[r2SCAN] Sc2Ni3Cu in P63/mmc: unscreened plasma energy of free electrons = 3.22 eV, least unscreened plasma energy over polarisations = 2.68 eV, lowest plasmon = 9.84 eV, plasmonic quality −ε1/ε2 at 633 nm = 0.49, sunlight absorbed by an opaque piece = 35 %, daylight through a 10 nm film = 21 %
[r2SCAN+rVV10] monoclinic As4 Ba5 Cd2 O2 in C2/m, No. 12: mean Bader basin volume (Ba) = 26.3 Å³, mean Bader basin volume (Cd) = 21.7 Å³, mean Bader basin volume (As) = 33.0 Å³, mean Bader basin volume (O) = 17.6 Å³